DFT results

Compound; Space group; Case; Theory; Remark; Result
a-SiC:H with 42 at.% H (modeled as Si40C44H60); -; reaction Si-Si + HBr → Si-Br + H-Si of one molecule with one Si-Si bond, lowest found in a search over such bonds; r²SCAN+rVV10; "barely checked against measurements; the glass is a bond-switching model; probably about 0.2 eV too low, to judge by coupled cluster on molecules"; transition-state energy (relative to the free gas and the empty glass) 1.25 eV
amorphous phase of In-Ga-Zn-O with 2:1:2 cation stoichiometry; -; "Ga atom (bonded to 4 O; to 5 O without the defect; 2.06 Å from the defect) at an O vacancy (charge +2; the missing O was bonded to 2 In, 1 Ga and 1 Zn; nearest metals Ga at 2.1 Å, Zn at 2.4 Å, In at 2.4 Å, In at 2.7 Å and Ga at 3.0 Å)"; LAK on r²SCAN geometries; "such values missed their lab check; a learned potential made the glass; includes a lasting rearrangement of the glass"; quadrupole coupling C_Q of ⁷¹Ga -21.1 MHz
surface reaction TiBr4* + SiCl3* → TiBr3* + SiBrCl3* on an Si-terminated (210) slab of TiSi (axes b < c < a); -; -; r²SCAN+rVV10//rev-vdW-DF2; "the same calculation in rev-vdW-DF2 missed its lab check; only an estimate, as no saddle converged; the top lies below the separated reactants or products"; activation barrier from the separately adsorbed reactants 1.26 eV
hydroxylated α-cristobalite SiO2(101) (single silanols, 4.9 OH/nm²); -; "band of the Si-O stretch of O bonded to Hf and Si (mixed with the Hf-O stretch of O bonded to Hf and Si; one mode per cell) at the reacting site after the step O-HfCl3* + H2O2 → O-HfCl2(OOH)* + HCl (earlier: HfCl4 binds at O-H and loses Cl as HCl), 1.6 nm² cell"; rev-vdW-DF2; "such values missed their lab check in r2SCAN+rVV10; the product may have lower forms"; harmonic wavenumber 987 cm-1
the aqueous reaction SiHF(SiH3)2 + HOCl → HCl + SiHF(SiH3)(OSiH3); -; undissociated molecules at 1 mol/L in pure water, no explicit solvent; ωB97M-V/C-PCM//B3LYP-D4; checked against only a few measurements; Gibbs energy of reaction at 25 °C -447.8 kJ/mol
zinc sulphide; F-43m; Cu substituting for Zn at the S core of a 30° Shockley partial, Burgers vector 1/6⟨112⟩, line along ⟨110⟩, glide plane (111), core structure: glide set, unreconstructed, one defect per 15.2 Å of line; r2SCAN; "this method missed its lab check in Si; only the best place tried, as it's hardly bound or is repelled; includes the potential of a charged line, which depends on the cell"; binding energy to the dislocation (positive if they attract, Fermi level at mid-gap, charge +1 at the core and -1 in the bulk) -0.50 eV
bare Ru(0001); -; one impact of a neutral 25 eV Ar atom, incident along the normal, on a line that passes 0.77 Å from Ru at the top and 1.30 Å from Ru 2.0 Å below the top, slab at 0 K, at the moment of the greatest force on the projectile; RPBE on r²SCAN geometries; "not checked against measurements; one trajectory, not a mean"; potential energy (relative to the slab at rest and the projectile far away) 16.46 eV
AlH3(N(CH3)3) adsorbed on Al/Ru-terminated RuAl(110); -; -; optB88-vdW//rev-vdW-DF2; the same calculation in rev-vdW-DF2 missed its lab check; "adsorption energy (negative if bound) -3.58 eV; formation energy (against Al(s), CH4(g), NH3(g) and H2(g)) -1.19 eV"